Calculated properties

Q: What does harmonic transition-state theory on r2SCAN+rVV10//rev-vdW-DF2 give for the reaction PFO* → PF* + O* on Co(0001) (remark: the same calculation in rev-vdW-DF2 missed its lab check on barriers)?
A: The log10 of the forward rate constant in s⁻¹ (200 °C) is 4.5, the log10 of the forward rate constant in s⁻¹ (300 °C) is 5.9, the log10 of the forward rate constant in s⁻¹ (400 °C) is 6.9 and the log10 of the backward rate constant in s⁻¹ (300 °C, per site at unit coverages) is 5.7.

Q: What does rev-vdW-DF2//r2SCAN+rVV10 give for the etch step *ZrBr2 + HBr(g) → *ZrBr2-Br + H (on 1 O), where Br is shared with Zr (HBr splitting its H-Br bond; once the site has reacted with 2 HBr) on bare monoclinic ZrO2(001) (1.07 nm² cell) (remark: not checked against measurements; a barrierless path may exist; the molecule first splits at other atoms; the saddle may be that of another motion; the surface is metastable, as it has a lower form)?
A: The activation barrier (from the adsorbed state) is 1.12 eV, the transition-state energy (relative to the separated reactants) is 0.70 eV and the overall barrier (largest rise from any state to a later one) is 1.12 eV.

Task: estimate the r2SCAN meta-GGA result for a free-standing 1.14 nm thick (001) film of TaP (No. 109) (8 atomic planes, different top and bottom terminations (top: Ta), ordered array of 9 F adatoms per nm² on the upper surface).
Answer: relaxed interlayer spacing (layers 1 and 2 from the top) 0.967 Å, relaxed interlayer spacing (layers 2 and 3 from the top) 1.879 Å and relaxed interlayer spacing (layers 3 and 4 from the top) 0.971 Å

Q: What does r2SCAN meta-GGA give for an O atom (bonded to 3 In and 1 Zn; 3.07 Å from the defect) at an O vacancy (charge +2; the missing O was bonded to 3 In; nearest metals In at 2.1 Å, In at 2.5 Å, In at 2.8 Å, Zn at 3.0 Å and Zn at 3.3 Å) in In-Zn-O in the amorphous phase (In:Zn at. ratio 2:1) (remark: not checked against measurements; a learned potential made the glass; includes a lasting rearrangement of the glass; without the cell's charged background, about 0.2 eV higher per unit of positive charge; with the core hole its sign may differ)?
A: The initial-state O 1s binding-energy shift (relative to its element's mean in the defect-free film) is -0.05 eV and the initial-state O 1s binding-energy shift (relative to the same atom without the defect) is 0.23 eV.

Task: estimate the r2SCAN ΔSCF on r2SCAN+rVV10 geometries result for a surface Ti atom (bonded to 5 N, and to Cl of the adsorbate; 0.1 Å below the adsorbate-free surface's top heavy atom; one of 3 alike) beside reacted PCl3 (split into Cl2P (on Ti) and Cl (on Ti)) on bare TiN(100) (coverage 0.86 per nm²) (remark: its lab check passed, but had no case like this; its calibration, in a metal, may not carry over; other products may be lower).
Answer: core-level Ti 2p3/2 binding energy (from the Fermi level, calibrated to one measured line) 454.94 eV

Q: What does PBEsol on HSE06 geometries give for a nearest-neighbor Cuᵢ–La_Al pair in alpha-Al₂O₃ (charge +3, spin 1, about C1 symmetry, nucleus: Al with 6 O at 1.80 to 1.98 Å and 1 Cu at 2.27 Å, 2.27 Å from the atom with the most spin)?
A: The quadrupole coupling eQVzz/h of ²⁷Al is -1.31 MHz and the net spin on the atom (in its Voronoi cell) is -0.004 electrons.

Task: estimate the r2SCAN-D4/SMD//B3LYP-D4 with no outer waters result for the aqueous equilibrium [Ge(OH)5]⁻ + C2H4O3 ⇌ [Ge(C2H2O3)(OH)3]⁻ + 2 H2O (ligand, in any protonation state: glycolate) (remark: not checked against measurements, and ωB97M-V/SMD's mean absolute error on binding constants is 9.3 log units).
Answer: log10 of the equilibrium constant at 25 °C 11.1

Task: estimate the r2SCAN meta-GGA result for Ptᵢ in ZnInGaO₄ (No. 160).
Answer: distance from the Pt atom to its nearest neighbour, O (charge 0) 1.98 Å